Crystal & Space group & Functional & C33 [GPa] & C44 [GPa] & Voigt-Reuss-Hill Poisson ratio ν$_{VRH}$ & Longitudinal sound velocity v$_{l}$ (polycrystalline) [km s⁻¹] & Transverse sound velocity v$_{t}$ of the polycrystalline aggregate [km s⁻¹] & Elastic-constant Debye temperature T$_{D}$ [K] \\
\hline
Cd2Sc2O5 & R3m & DFT (PBEsol) & 236.1 & 19.06 & 0.397 & 5.862 & 2.426 & 341.1 \\